Calculations on AlC2SnTi4 [P-6m2, no. 187] with r2SCAN yield a shear modulus of 113 GPa, a Young's modulus of 270 GPa, a Poisson ratio of 0.19, a density of 5.22 g/cm³, a hydrostatic bulk modulus of 147 GPa and a universal anisotropy index of 0.00.
With r2SCAN, we obtain for B2EuRh3 [P6/mmm, no. 191] an elastic constant (C11) of 350 GPa, an elastic constant (C12) of 136 GPa, an elastic constant (C13) of 128 GPa, an elastic constant (C33) of 378 GPa and an elastic constant (C44) of 101 GPa.
With r2SCAN, we obtain for Ce4PaS10 [I4/m, no. 87] a mean Bader basin volume (Ce) of 18.4 Å³, a mean Bader basin volume (Pa) of 18.5 Å³ and a mean Bader basin volume (S) of 26.1 Å³.
With r2SCAN, we obtain for AlCu6Sr2Zn [C2/m, no. 12] a states at the Fermi level per eV per atom of its element (Sr 4d) of 0.56, a states at the Fermi level per eV per atom of its element (Cu 3d) of 0.093, a states at the Fermi level per eV per atom of its element (Zn 3d) of 0.008 and a states at the Fermi level per eV per atom of its element (Al 3p) of 0.66.
Calculations on ordered Cs0.5Li0.5ZnCl3 [C2/c, no. 15] with r²SCAN+rVV10 yield a field gradient Vzz (Cs) of 2.42 ×10²¹ V/m², a field gradient's asymmetry (Cs) of 0.57, a quadrupole coupling size (Cs) of 0.201 MHz, a highest NQR line (Cs) of 0.042 MHz, a field gradient Vzz (Li) of 0.119 ×10²¹ V/m² and a field gradient's asymmetry (Li) of 0.93.
With r2SCAN, we obtain for NbTaZn [Cmme, no. 67] a permittivity at 633 nm (ε1) of -6.7 and a permittivity at 633 nm (ε2) of 24.
Calculations on Ag5Ca4Cu2 [P2/m, no. 10] with r2SCAN yield a unscreened plasma energy of free electrons of 4.50 eV, a least unscreened plasma energy over polarisations of 4.15 eV, a lowest plasmon of 9.62 eV, a plasmonic quality −ε1/ε2 at 633 nm of 1.1, a sunlight absorbed by an opaque piece of 30 % and a daylight through a 10 nm film of 41 %.
Calculations on Ag2FeSe4Sn [Pmn21, no. 31] with r²SCAN+rVV10 yield a sizes of spin moments (with spin-orbit coupling, Fe) of 3.31 μB.
Calculations on Br6Cd2Pb [C2/m, no. 12] with r²SCAN+rVV10 shifted to the HSE06 gap yield an onset of direct absorption at 1 per μm of 4.17 eV, a calculated onset above band gap of 0.54 eV, an onset of direct absorption at 10 per μm of 4.67 eV, a direct absorption at 589 nm of 0.00 per μm and an efficiency of an ideal solar cell 0.5 μm thick by direct absorption of 0.0 %.
Calculations on AgIn5S4Se4 [P-42m, no. 111] with HSE06 yield a calculated least direct gap of 1.37 eV and a calculated band gap with spin-orbit coupling of 1.20 eV.
With r2SCAN, we obtain for B2V3 [P4/mbm, no. 127] an elastic constant (C11) of 590 GPa, an elastic constant (C12) of 104 GPa, an elastic constant (C13) of 138 GPa, an elastic constant (C33) of 493 GPa, an elastic constant (C44) of 227 GPa and an elastic constant (C66) of 192 GPa.
Calculations on GePuTe4Tl2 [P2/m, no. 10] with r²SCAN+rVV10 yield a mean Bader charge (Tl) of 0.45 e, a mean Bader charge (Pu) of 1.56 e, a mean Bader charge (Ge) of 0.51 e and a mean Bader charge (Te) of -0.74 e.
With r2SCAN, we obtain for Cr4MoRu [F-43m, no. 216] a mean Bader charge (Mo) of 0.28 e, a mean Bader charge (Cr) of 0.13 e and a mean Bader charge (Ru) of -0.79 e.
With r²SCAN + SOC, we obtain for MnFe2NiN [P4/mmm] an orbital moments (spins along a, Ni) of 0.080 μB and an orbital moments (spins along a, N) of 0.002 μB.
Calculations on CuGe4Y2 [Amm2, no. 38] with r2SCAN yield a mean Bader basin volume (Y) of 15.8 Å³, a mean Bader basin volume (Cu) of 14.6 Å³ and a mean Bader basin volume (Ge) of 22.8 Å³.
With r2SCAN, we obtain for Cs8Ga5H15 [Fd-3] an electrons per atom (filled shells, H 1s) of 1.3 and a band centre from the valence band top (filled shells, H 1s) of -2.49 eV.